First-principles data

ordered In0.5Ga0.5S (R3m), 2D sheet, 2-layer slab; LDA; electron effective mass 0.20 electron masses